Calculations on the reaction Ti(NMe2)4 → C8H23N4Ti* + H* (by C-H scission; Ti(NMe2)4 = tetrakis(dimethylamido)titanium) at a full inhibitor layer of butanethiol (bound by BuSH → C4H9S* + ½ H2; 5.7 per nm²), less one molecule per cell, on Ru(0001) (clean surface) (A = 1.57 nm² per cell) with optB88-vdW//r2SCAN+rVV10 (remark: not checked against measurements; a product has no bond to the surface, and might desorb) yield a reaction energy (from the separated reactants to the adsorbed products) of 0.16 eV.
Calculations on CH3CH* dissociation to CH3C* + H* at the (321) surface of molybdenum with RPBE//rev-vdW-DF2 (remark: not checked against measurements) yield a reaction energy (each species adsorbed separately) of -0.69 eV.